formula; space group; system; theory; remark; result
amorphous InGaZnO4 of low density (5.53 g/cm³); -; "O atom (neighbours Zn at 1.96 Å (which has 4 O), In at 2.08 Å (4 O), In at 2.13 Å (5 O), In at 2.46 Å (5 O); 2.51 Å from the defect) at an O vacancy (charge +2; the missing O was bonded to 1 In, 1 Ga and 1 Zn; nearest metals Ga at 2.0 Å, Zn at 2.1 Å, In at 2.3 Å, Ga at 2.6 Å and Ga at 3.3 Å), 1 eV broadening, energy scale calibrated to ZnO's measured peak"; r²SCAN with half a core hole; "such values missed their lab check; a learned potential made the glass; includes a lasting rearrangement of the glass"; "onset of the O K-edge absorption (where the cross-section reaches 0.25 Mb) 531.23 eV; centroid of the O K-edge absorption (over 528 to 548 eV) 538.24 eV; peak energy of the O K-edge absorption (1st of 3 peaks) 535.7 eV; peak energy of the O K-edge absorption (2nd of 3 peaks) 537.6 eV; peak energy of the O K-edge absorption (3rd of 3 peaks) 541.8 eV"
bare copper(111); -; "reaction [C2H5O]* + Hf(NEtMe)4 → NEtMe* + [C2H5O]Hf(NEtMe)3 (Hf(NEtMe)4 = tetrakis(ethylmethylamido)hafnium) at a full inhibitor layer of ethanol (bound by EtOH → C2H5O* + ½ H2; 4.7 per nm²), 10 Pa gas pressure, 1.48 nm² cell"; transition-state theory on rev-vdW-DF2//r²SCAN+rVV10; "not checked against measurements; a surface atom is drawn up, over an unknown barrier; from a constrained structure, not a true saddle; with estimated vibrations"; "log10 of the net rate per site in s⁻¹, ignoring competing reactions (150 °C) -9.5; log10 of the net rate per site in s⁻¹, ignoring competing reactions (250 °C) -8.5; log10 of the net rate per site in s⁻¹, ignoring competing reactions (350 °C) -7.8"
tetragonal PbTiO3; P4mm; interstitial N; DD-RSH-CAM; "a lower state may be missing; this method missed its lab check on levels"; emission width at 300 K (hole capture at charge -1) 0.68 eV
aqueous cleavage of the Si-O bond of Si(CH(CH3)2)(OH)2-OSiH3 (a cluster model of a low-k film or a silane's monolayer) by acid hydrolysis with H3O⁺; -; 1 M etchant, 3 more waters treated explicitly, associative channel; ωB97M-V/SMD//B3LYP-D4; "this method missed its lab check; probably too high, as the hydronium must stay beside the bond"; "gas-phase electronic part of the Gibbs energy barrier at 25 °C -7.7 kJ/mol; continuum solvation part of the Gibbs energy barrier at 25 °C 26.4 kJ/mol; zero-point part of the Gibbs energy barrier at 25 °C 15.0 kJ/mol; thermal enthalpy part of the Gibbs energy barrier at 25 °C -4.7 kJ/mol; entropic (-TΔS) part of the Gibbs energy barrier at 25 °C 65.6 kJ/mol"
AlN(0001) with 75% NH₂ and 25% NH₃ on the top-layer Al sites; -; B atom (bonded to 3 F, and to N of the surface) of intact adsorbed BF3, surface coverage 1.00 nm⁻²; PBEsol ΔSCF on r²SCAN+rVV10 geometries; "not checked against measurements; the slab has an unscreened polarization field"; core-level B 1s binding-energy shift (relative to B bonded to 3 F in gaseous BF3) -5.18 eV
Mn at the Σ9 (114)[11̄0] symmetric tilt grain boundary in bcc Mo; -; substituted for Mo, areal solute concentration 2.37 atoms/nm²; LDA + Landauer transport; "the same calculation in r2SCAN missed its lab check on pure metals' clean boundaries; what a magnetic solute adds depends strongly on the functional; the functionals differ on the solute's moment; may not be converged; its magnetic state is unsure"; "specific resistance of one spin channel alone (spin up) 1.63 fΩ m²; specific resistance of one spin channel alone (spin down) 1.63 fΩ m²"
AlH(CH₂CHCH₂)(ads) → AlH(ads) + CH₂CHCH₂(ads) on mixed-terminated (Al/Co) CoAl(110); -; -; optB88-vdW//rev-vdW-DF2; "the same calculation in rev-vdW-DF2 missed its lab check; the barrier may be too low, as DFT didn't follow the whole path"; activation barrier from the adsorbed reactant 0.91 eV
H-adatom-decorated Cr_W in isolated 1L 2H-WSe₂; -; -; HSE06; -; "most stable charge with Fermi level in mid gap 0.00 e; highest stable charge 0.00 e; lowest stable charge -1 e"